DFT results

- a-InGaZnO<sub>4</sub> (cooling rate 3 K/ps), O atom (neighbours Ga at 1.83 Å (which has 4 O), Zn at 1.93 Å (5 O), In at 2.05 Å (5 O)), undefected host, quenched structure no. 3, broadening width 1 eV, energies corrected to reproduce the experimental peak in ZnO: r²SCAN with half a core hole (remark: not checked against measurements; a learned potential made the glass) peak cross-section of the O K-edge absorption (1st of 3 peaks) 1.36 Mb, peak cross-section of the O K-edge absorption (2nd of 3 peaks) 0.53 Mb, peak cross-section of the O K-edge absorption (3rd of 3 peaks) 0.41 Mb